ωB97M-V/SMD//B3LYP-D4 with no outer waters predicts that [SbCl2(OH)3]²⁻(aq) (roughly square pyramidal, singlet) has an intrinsic atomic orbital charge on Sb of 1.50 e, a mean intrinsic atomic orbital charge per Cl ligand of -0.85 e, a mean intrinsic atomic orbital charge per hydroxide ligand of -0.60 e and an intrinsic atomic orbital charge on the most positive H of 0.376 e. ωB97M-V/SMD//B3LYP-D4 with no outer waters predicts that aqueous [Sb(HO2)2(OH)4]⁻ (octahedral, singlet, ligand bound by 2 O, protonated at O ×2; ligand, in any protonation state: peroxide) has an intrinsic atomic orbital charge on Sb of 2.36 e, a mean intrinsic atomic orbital charge per HO2 ligand of -0.58 e, a mean intrinsic atomic orbital charge per hydroxide ligand of -0.55 e and an intrinsic atomic orbital charge on the most positive H of 0.420 e.